HSE06 predicts that the B$_{Ga}$–Mn$_{Ga}$ pair in wurtzite GaN (P6$_3$mc) (charge 0, spin 2, about C1 symmetry, nucleus: Ga with 4 N at 1.94 to 1.96 Å, 3.24 Å from the atom with the most spin) has an e²qQ/h for ⁶⁹Ga of 3.14 MHz, an asymmetry of the EFG tensor of 0.30, a N↑ − N↓ in the atom's Voronoi cell of 0.010 electrons, a net s-electron spin within the atom's projector augmented-wave sphere of 0.003 electrons, a p-orbital spin population in the atom's PAW sphere of 0.007 electrons and a d contribution to the site's PAW-sphere spin magnetisation of 0.001 electrons.